First-principles data

According to transition-state theory on optB88-vdW//r2SCAN+rVV10 (no better than guessing on published processes), the initial uptake of (cyclopentadienyl)tris(dimethylamido)hafnium after the inhibitor butylphosphonic acid (100 Pa; a full layer wherever it stays) on bare copper(111) versus amorphous HfO2, OH coverage 6.7 nm⁻² (precursor partial pressure 10 Pa) (remark: r2SCAN+rVV10 missed its lab check on sticking probabilities; first steps on ideal surfaces, not a film's selectivity; one patch of a glass that a learned potential made; the limits are for a further step that takes 1 s or no time; this approach missed its lab check on selectivity; uptake on Cu(111) is rough; uptake on HfO2 is rough) has a lower limit of log10 of the uptake-rate ratio Cu(111)/HfO2 at 150 °C of -39.9, a lower limit of log10 of the uptake-rate ratio Cu(111)/HfO2 at 250 °C of -31.4, a lower limit of log10 of the uptake-rate ratio Cu(111)/HfO2 at 350 °C of -25.6, an upper limit of log10 of the uptake rate on Cu(111) over that on HfO2 at 150 °C of -4.7, an upper limit of log10 of the uptake rate on Cu(111) over that on HfO2 at 250 °C of -3.0 and an upper limit of log10 of the uptake rate on Cu(111) over that on HfO2 at 350 °C of -1.8.